The reaction O-H* + GaMe3 → O-GaMe2* + CH4 (GaMe3 = trimethylgallium) at a full inhibitor layer of (dimethylamino)trimethylsilane (bound by SiMe3(NMe2) + H* → SiC3H9* + C2H7N; 2.8 per nm²), less one molecule per cell, on a-SiO2 with a surface OH coverage of 4.1 per nm² (1.45 nm² supercell) was studied in r²SCAN+rVV10 (remark: one patch of a glass that a learned potential made; the slab has a lower form), where its Bader atomic charge of the O atom taking part in the reaction, at the transition state equals -1.49 e, its Bader atomic charge of the H atom taking part in the reaction, at the transition state equals 0.51 e, its Bader atomic charge of the Ga atom taking part in the reaction, at the transition state equals 1.44 e and its Bader atomic charge of the C atom taking part in the reaction, at the transition state equals -0.47 e.
Within r²SCAN+rVV10, the reaction HfCl4 → HfCl3* + Cl* at a full inhibitor layer of benzoic acid (bound by PhCOOH + OH* → C7H5O2* + H2O; 5.0 per nm²), less one molecule per cell, on a-HfO2 with a surface OH coverage of 6.7 per nm² (1.19 nm² supercell) (remark: one patch of a glass that a learned potential made) is found to have a Bader atomic charge of the O atom taking part in the reaction, at the transition state of -1.37 e and a Bader atomic charge of the Cl atom taking part in the reaction, at the transition state of -0.69 e.